{"formula": "CsClO₄·H₂O", "sg": "#4", "xc": "r2SCAN+rVV10", "D_calc [g/cc]": 3.14, "cohesive energy E_c [eV per atom]": 3.21}
{"formula": "Mn₂VF₆", "sg": "#136", "xc": "a study of an altermagnet's splitting in HSE06 (with r2SCAN+U+rVV10's k-mesh correction)", "remark": "from a coarse k-mesh", "mean AM spin splitting at the HSE06 level [eV]": 0.009}
{"formula": "NbCd₃", "sg": "#221", "xc": "the RPA on formation and cohesion (on PBEsol's orbitals)", "RPA formation energy [eV per atom]": 0.05}
{"formula": "LiNbCo₂H₆", "sg": "#225", "xc": "r2SCAN", "D_calc [g/cc]": 5.49, "cohesive energy E_c [eV per atom]": 3.22, "N(E_F) [per eV per atom]": 0.42}
{"formula": "CuS", "sg": "#164", "xc": "r2SCAN+rVV10", "formation enthalpy [eV per atom]": -0.10, "measured": "CuS (covellite, P63/mmc): formation enthalpy = -53.1 kJ/mol, or -0.275 eV/atom (298.15 K)"}
{"formula": "perovskite LuGaO₃", "xc": "LDA", "magnetic moment [Bohr magnetons per atom]": 0.00}
{"formula": "TcP₂O₇", "sg": "#15", "xc": "r2SCAN", "mean atomic volume [Å³ per atom]": 11.6}
{"formula": "SrGa₂As₂", "sg": "#10", "xc": "r2SCAN", "mean atomic volume [Å³ per atom]": 24.4}
{"formula": "Ce₂HfO₆", "sg": "#139", "xc": "HSE06", "calculated bandgap energy [eV]": 3.53}
{"formula": "HfO₂", "sg": "#31", "xc": "PBE0", "calculated bandgap energy [eV]": 6.23, "measured": "HfO2 (amorphous): band gap = 5.7 eV (electron energy loss spectroscopy)"}
{"formula": "Fe2SeS3", "sg": "Pm", "xc": "r2SCAN", "mean atomic volume [Å³ per atom]": 14.2}
{"formula": "Mn2O3(OH)", "sg": "P21/m", "xc": "r2SCAN+U", "rigidity modulus [GPa]": 97, "E [GPa]": 238}
{"formula": "Li₃CrCl₆", "sg": "#12", "xc": "r2SCAN+U", "mean atomic volume [Å³ per atom]": 20.0}
{"formula": "NaAgSe", "sg": "#129", "xc": "HSE06", "calculated smallest direct gap [eV]": 0.94}
{"formula": "IrB3S3", "sg": "R-3", "xc": "r2SCAN", "mean atomic volume [Å³ per atom]": 12.1}
{"formula": "Sr₂HfTiO₆", "sg": "#87", "xc": "r2SCAN", "D_calc [g/cc]": 6.47, "energy relative to the most stable decomposition products [meV per atom]": 13, "cohesive energy E_c [eV per atom]": 6.71}
{"formula": "Tm₃Co₃Ni₄B₂", "sg": "#160", "xc": "PBE", "remark": "4f moments left out", "magnetic moment [Bohr magnetons per atom]": 0.00}
{"formula": "Ag₂S₄O₁₃", "sg": "#5", "xc": "HSE06", "calculated bandgap energy [eV]": 4.65}
{"formula": "Hg₂SiO₄", "sg": "#88", "xc": "HSE06", "calculated bandgap energy [eV]": 4.16}
{"formula": "Co₂Ni₃Be", "sg": "#123", "case": "double counting: fixed, kelvin: 600", "xc": "PBEsol+DMFT at 600 K with a fixed double counting", "percentage of magnetic-ion-derived states at the poorer edge of the DMFT gap E_g, reported as 0 if E_g is zero or set by a wide band [%]": 0.0}
{"formula": "RbCr2F6", "sg": "C2/c", "xc": "r2SCAN+U", "calculated bandgap energy [eV]": 0.89}
{"formula": "Na₃Fe₂O₄", "sg": "#20", "xc": "r2SCAN", "magnetic moment [Bohr magnetons per atom]": 0.11}
{"formula": "Na₄SiO₄", "sg": "#70", "xc": "r2SCAN", "magnetic moment [Bohr magnetons per atom]": 0.00}
{"formula": "wurtzite AlN", "sg": "P63mc", "xc": "r2SCANh", "formation enthalpy [eV per atom]": -1.66, "measured": "formation enthalpy = -318 kJ/mol (hexagonal, 298 K)"}